Simulation summary

## InGaZnO4 (amorphous, low density, 5.53 g/cm³), hydroxyl's O at interstitial H (charge +1)
r2SCAN with a full core hole results
remark: such values missed their lab check; a learned potential made the glass; some sites aren't minima in HSE06; some sites include a lasting rearrangement of the glass
onset of the O K-edge absorption (where the cross-section reaches 0.25 Mb, with 1 eV broadening, calibrated to ZnO's measured peak, mean over the 5 sites where it's bonded to 2 In and 1 Zn): 533.33 eV
onset of the O K-edge absorption (where the cross-section reaches 0.25 Mb, with 1 eV broadening, calibrated to ZnO's measured peak, mean over the 3 sites where it's bonded to 3 In): 532.99 eV
onset of the O K-edge absorption (where the cross-section reaches 0.25 Mb, with 1 eV broadening, calibrated to ZnO's measured peak, mean over the 4 sites where it's bonded to 1 In and 1 Ga): 533.25 eV
onset of the O K-edge absorption (where the cross-section reaches 0.25 Mb, with 1 eV broadening, calibrated to ZnO's measured peak, mean over the 3 sites where it's bonded to 1 In, 1 Ga and 1 Zn): 533.62 eV
centroid of the O K-edge absorption (over 528 to 548 eV, with 1 eV broadening, calibrated to ZnO's measured peak, mean over 37 sites): 539.36 eV
centroid of the O K-edge absorption (over 528 to 548 eV, with 1 eV broadening, calibrated to ZnO's measured peak, lowest of 37 sites): 538.89 eV

## 4H-SiC (P63mc), complex formed by boron replacing silicon and oxygen replacing carbon, 4H polytype, charge +1, Cs symmetry, local vibrational mode: the 2nd highest of 2, mostly of atoms other than the defect's B and O, in a phonon gap
r2SCAN results
share of the mode's kinetic energy (on a C 1.64 Å from the defect's B, the higher in share of 2 such): 0.33
share of the mode's kinetic energy (on a C 1.63 Å from the defect's B): 0.11
share of the mode's kinetic energy (on a C 1.64 Å from the defect's B, the lower in share of 2 such): 0.10
share of the mode's kinetic energy (on the defect's B): 0.05
share of the mode's kinetic energy (on a nearby C, the higher in share of 2 such): 0.04
share of the mode's kinetic energy (on a nearby C, the lower in share of 2 such): 0.03

## magnesium- and molybdenum-codoped wurtzite GaN, with 12.5% and 4.17% of cation sites occupied, respectively, zero stress, one Ga40Mg6Mo2N48 SQS supercell, coherent switching path through the planar layered-hexagonal structure
r2SCAN+rVV10 results
remark: not checked against measurements
switching barrier: 331.4 meV per formula unit
energy of the reversed state relative to the start, with the dopants left in place: 6.0 meV per formula unit
spontaneous polarization (half the charge switched along c): 130.0 μC/cm²

## gaseous SiOF(OH), name: fluoro(hydroxo)oxosilicon
binary-encounter-Bethe (BEB) theory on G0W0 levels//ωB97X-D3(BJ) results
remark: this method missed its lab check
peak total electron-impact ionization cross section: 7.09 Å²

## SiGe (F-43m) with 6.25% of the Si atoms replaced by Mn (1.5×10²¹ cm⁻³), atomically ordered alloy, neutral dopants on a regular lattice, r2SCAN cell of the dopant-free crystal, SOC off
TASK on r2SCAN geometries results
remark: not checked against measurements; its carriers are neither clearly free nor bound
magnetic moment per dopant: 3.02 μB
magnetic moment on Mn: 3.94 μB
magnetic moment on Mn's neighbors: -0.57 μB

## the aqueous cleavage of the Hf-O bond of Hf(OH)3-OHf(OH)3 (a cluster model of HfO2) by HF, 1 further explicit water, etchant at 1 mol/L, a path on which the metal first binds the new group
LC-ωPBE-D3(BJ)/SMD//B3LYP-D4 results
remark: this method missed its lab check; includes the metal's uptake of water; the metal may hold too few waters; forms with a further bridge, which can be much lower, were left out
Gibbs energy of the reactant complex relative to the separated reactants (25 °C): -22.4 kJ/mol
Gibbs energy of the first transition state relative to the separated reactants (Hf-F forms and H transfer, 25 °C): -7.3 kJ/mol
Gibbs energy of the first intermediate relative to the separated reactants (with the bond whole and a new group other than water on the metal, 25 °C): -84.5 kJ/mol
Gibbs energy of the second transition state relative to the separated reactants (H transfer, 25 °C): -42.6 kJ/mol
Gibbs energy of the second intermediate relative to the separated reactants (with the bond whole and a new group other than water on the metal, 25 °C): -85.7 kJ/mol
Gibbs energy of the third transition state relative to the separated reactants (Hf-O breaks, 25 °C): -18.9 kJ/mol

## monoclinic ZrO2 (P21/c), nitrogen in an interstitial position, spin state with total moment 1 μB for defect charge -2 and 0 μB for defect charge -3
DD-r2SCAN results
remark: one charge is never the lowest (negative U); the carrier changes its orbital on the way; such barriers missed their lab check, and real ones can be far lower
classical capture barrier from the configuration-coordinate curves (electron capture at charge -2): 0.25 eV
Marcus capture barrier (electron capture at charge -2): 0.11 eV

## amorphous In-Ga mixed oxide with a molar In-to-Ga ratio of 3:1, O atom (bonded to 2 In and 1 Ga; 1.74 Å from the defect) at interstitial H (charge -1; as a hydroxyl; nearest metals Ga at 2.4 Å, In at 2.4 Å, In at 2.5 Å, In at 2.7 Å and In at 3.5 Å)
r2SCAN results
remark: such values missed their lab check; a learned potential made the glass; metals trap two of the electrons, and in HSE06 such forms are almost never as stable as charge +1; includes a lasting rearrangement of the glass
quadrupole coupling C_Q of ¹⁷O: 4.25 MHz
field-gradient asymmetry η: 0.59

## WSi2 (I4/mmm), Ga_{i} migration
r2SCAN results
remark: not checked against measurements; may not be converged with the cell's size; a lower, disordered structure isn't counted
solution energy at the highest saddle (against bulk Ga): 6.85 eV

## amorphous In-Zn mixed oxide with a molar In-to-Zn ratio of 1:3, O atom (bonded to 1 In and 3 Zn; 3.37 Å from the defect) at an O vacancy (charge 0; the missing O was bonded to 4 Zn; nearest metals Zn at 1.6 Å, Zn at 1.8 Å, Zn at 1.9 Å, Zn at 2.1 Å and Zn at 3.5 Å)
HSE06 on r2SCAN geometries results
remark: such values missed their lab check; a learned potential made the glass
quadrupole coupling C_Q of ¹⁷O: 2.04 MHz

## monoanion [VO(C6H5O7)(OH)(H2O)]⁻ in water solution, octahedral, singlet, ligand bound by 1 alcohol O and 2 carboxyl O, protonated at carboxyl O; ligand, in any protonation state: citrate
B3LYP-D4/C-PCM with 12 explicit outer waters results
number of hydrogen bonds accepted from the outer waters: 7

## Ge at the Σ5 (310)[001] symmetric tilt grain boundary in fcc Rh, most stable interstitial site, one solute atom per 0.91 nm²
r2SCAN results
remark: this method missed its lab check
segregation energy from a substitutional site in bulk Rh (negative if bound): -0.19 eV

## Al3Ir (P63/mmc), free-standing 0.45 nm diameter [0001] nanowire, 8 atoms per repeat, as Al6Ir2
PBEsol on rescaled r2SCAN geometries results
remark: partly reconstructed from the ideal cut; run without spin, though it may be magnetic
density of states at the Fermi level: 0.916 states/(eV atom)

## monoclinic HfO2 (P21/c), Nb on Hf's site next to interstitial F, in its lowest form at each charge
HSE06 results
remark: not checked against measurements
relaxation volume (charge 0): -0.9 Å³
slope of the formation energy with tensile biaxial strain in the (001) plane (charge 0): 77 meV/%
slope of the formation energy with tensile strain under uniaxial stress along [100] (charge 0): 42 meV/%

## Pd monomer at an A step (square microfacet) on Os(0001)
PBEsol results
remark: the same calculation in r2SCAN+rVV10 missed its lab check on metal adatoms
adsorption energy at the step's foot, from the free atom (negative if bound): -5.410 eV

## Si0.5Ge0.5(100) p(2×2) buckled-dimer surface with 6.5 HF nm⁻² adsorbed on the initially clean surface, reaction HF(g) → HF(surface, split or whole), simulation cell with a 1.23 nm² cross-section parallel to the surface
rev-vdW-DF2//r2SCAN+rVV10 results
remark: r2SCAN+rVV10 missed its lab check on metals; a rebuilt layer, which a real surface needn't reach; one random arrangement of the alloy
mean reaction energy (from zero up to this coverage): -1.91 eV
mean reaction energy (from 4.9 per nm² up to this coverage): -1.44 eV

## dissociation step *RuH(PF3)3 → *RuH(PF3)2 + *PF3 on the (110) facet of RuAl terminated by both Al and Ru
optB88-vdW//rev-vdW-DF2 results
remark: the same calculation in rev-vdW-DF2 missed its lab check; an earlier saddle may be higher
activation barrier from the adsorbed reactant: 0.26 eV

## vitreous Zn2SiO4, reaction Si-O + NH3 → Si-NH2 + H-O of one molecule with one Si-O bond, one site chosen for a low-lying TS, bond length 1.63 Å, attacked Si neighbors: 4 O, leaving O neighbors: 1 Si + 2 Zn, angles to the bond: 112°, 141°
PBE0-D3(BJ) on r2SCAN+rVV10 geometries results
remark: the same calculation in r2SCAN+rVV10 missed its lab check on reaction energies; a learned potential made the glass; other bonds change too; the search is unsure in glasses with a metal; the attacked bond doesn't fully break; includes a lasting rearrangement of the glass
reaction energy (from the free gas and the empty glass, negative if favourable): 0.19 eV

## monoclinic Ga2O3, lead replacing gallium, octahedrally coordinated Ga site, q = +1
PBEsol results
on-site force constant of Pb (softest direction): 18.0 eV/Å²
on-site force constant of Pb (intermediate direction): 25.0 eV/Å²
on-site force constant of Pb (stiffest direction): 29.1 eV/Å²

## hydroxylated α-Al2O3(0001) surface with 15.3 bridging OH groups per nm², surface O atom (bonded to H and 2 Al, and to Si of the adsorbate; level with the adsorbate-free surface's top heavy atom) beside the adsorbed product of the step O-H* + O-SiCl3* → (O)2SiCl2* + HCl (earlier: SiCl4 binds at O-H and loses Cl as HCl), 0.73 nm⁻² coverage
HSE06 ΔSCF on r2SCAN+rVV10 geometries results
remark: its lab check passed, but had no case like this; the product may have lower forms
core-level O 1s binding energy (from the vacuum level of the adsorbate-free surface, calibrated to one measured line): 536.55 eV
core-level O 1s binding-energy shift (relative to the substrate's own line): 2.40 eV

## Pbcn-phase Hf0.5Zr0.5O2 with Ba and W substituting 3.12% and 3.12% of the cations, respectively, unstressed, disorder represented by a single Hf15Zr15BaWO64 quasirandom cell
r2SCAN+rVV10 results
effective coordination number of W: 5.5
mean bond length of W: 1.907 Å
effective coordination number of O: 2.8
mean bond length of O: 2.082 Å

## amorphous In-Ga-Zn oxide (In:Ga:Zn = 1:3:6), O atom (bonded to 1 Ga and 2 Zn; 2.13 Å from the defect) at an O vacancy (charge +2; the missing O was bonded to 2 Ga and 2 Zn; nearest metals Zn at 2.1 Å, Ga at 2.5 Å, Zn at 2.5 Å, Ga at 3.3 Å and Ga at 3.3 Å)
HSE06 on r2SCAN geometries results
remark: such values missed their lab check; a learned potential made the glass; includes a lasting rearrangement of the glass
quadrupole coupling C_Q of ¹⁷O: -4.08 MHz

## Ge-N bond-breaking reaction in wet etching of an oxidized germanium nitride surface (modeled as the cluster GeF3-NH2) by aqueous HF, 3 additional explicit water molecules, 1 M etchant, associative mechanism
r2SCAN-D4/SMD//B3LYP-D4 results
remark: this method missed its lab check
Gibbs energy barrier at 25 °C (largest rise from the reactants or any minimum reached first): 88.9 kJ/mol
log10 of the Eyring rate per bond in s⁻¹ (25 °C, 1 mol/L of etchant): -2.8

## ZrN (Fm-3m), Cd_{i} migration
r2SCAN results
Bader charge of Cd (in the lowest state): -0.80 e
magnetic moment of Cd (in the lowest state): 0 μB
relaxation volume (in the lowest state): 28.8 Å³
shortest Cd-N distance (in the lowest state): 2.05 Å
shortest Cd-Zr distance (in the lowest state): 2.49 Å

## gaseous Mo(OH)2, name: dihydroxomolybdenum
binary-encounter-Bethe (BEB) theory on G0W0 levels//ωB97X-D3(BJ) results
remark: not checked against measurements
electron-impact ionization rate coefficient (Maxwellian electrons, kT = 2 eV): 6.1e-16 m³/s
electron-impact ionization rate coefficient (Maxwellian electrons, kT = 3 eV): 3.7e-15 m³/s
electron-impact ionization rate coefficient (Maxwellian electrons, kT = 5 eV): 1.9e-14 m³/s
electron-impact ionization rate coefficient (Maxwellian electrons, kT = 10 eV): 8.1e-14 m³/s

## reaction Co(EtCp)2* → Co(cyclo[C(CHCH3)CHCHCHCH])(EtCp)* + H* on Si-terminated CoSi2(111) precovered with 6.1 Co per nm², 1.49 nm² of surface per periodic cell
harmonic transition-state theory on r2SCAN+rVV10//rev-vdW-DF2 results
remark: the same calculation in rev-vdW-DF2 missed its lab check on clean surfaces' barriers; may include the slab's own magnetism; may be too fast, as any rise to the separated fragments isn't counted
log10 of the forward rate constant in s⁻¹ (200 °C): 9.0
log10 of the forward rate constant in s⁻¹ (300 °C): 9.7
log10 of the forward rate constant in s⁻¹ (400 °C): 10.2
log10 of the reaction probability per collision from the gas (300 °C): 0.0

## intermediate of the gas-phase ligand exchange Pt(acac)2 + Al(CH3)2Cl → Pt(acac)Cl + Al(acac)(CH3)2, singlet, with both the old and the new bonds; acac: acetylacetonate
ωB97X-D3(BJ) results
entropy at 298 K and 1 bar relative to the separated reactants: -174.7 J/(mol K)
total Hirshfeld charge on the first reactant's atoms: 0.16 e

## a-In–Ga–Zn–O with cation ratio In:Ga:Zn = 2:1:3, Zn atom (bonded to 4 O; 3.84 Å from the defect) at an O vacancy holding one H (charge -1; as H on metal; the missing O was bonded to 2 In and 2 Zn; nearest metals Zn at 1.7 Å, In at 1.8 Å, Zn at 2.0 Å, In at 2.4 Å and In at 3.5 Å)
HSE06 on r2SCAN geometries results
remark: such values missed their lab check; a learned potential made the glass; it may ionize in a larger cell; metals trap two of the electrons, and in HSE06 such forms are almost never as stable as charge +1
quadrupole coupling C_Q of ⁶⁷Zn: 16.2 MHz

## gaseous Ru(Me-amd)(CH3O)(CO)2, Me-amd: N,N'-dimethylacetamidinate
ωB97X-V results
dipole moment: 3.77 D

## bare (111)-oriented iridium surface, ordered monolayer of the alcohol C8H18O (R-OH → RO* + ½ H2, R = octyl), Γ = 4.49 molecules nm⁻², 2/cell
rev-vdW-DF2 results
remark: not checked against measurements; a thicker slab probably binds a little more strongly
reaction energy per molecule (from the uncoated surface and the gas, negative if favourable): -0.57 eV
reaction energy per area (from the uncoated surface and the gas, negative if favourable): -2.6 eV/nm²

## hydroxylated α-cristobalite SiO2(101) (single silanols, 4.9 OH/nm²), band of the O-H stretch of hydrogen-bonded OH bonded to Ge (one mode per cell) at the reacting site after the step Ge-O-H* + HfCl4 → Ge-O-HfCl3* + HCl (earlier: GeCl4 binds at O-H and loses Cl as HCl, then H2O replaces the grafted group's Cl with OH, releasing HCl (three times)), cell covering 1.6 square nanometres
rev-vdW-DF2 results
remark: such values missed their lab check in r2SCAN+rVV10; the product may have lower forms
harmonic wavenumber: 3117 cm-1

## rutile TiO2 (P42/mnm), technetium replacing titanium, spin state with total moment 2 μB for defect charge +1 and 3 μB for defect charge 0
r2SCAN results
remark: depends on the cell's size; such barriers missed their lab check, and real ones can be far lower
classical capture barrier from the configuration-coordinate curves (electron capture at charge +1): 0.09 eV
Marcus capture barrier (electron capture at charge +1): 0.10 eV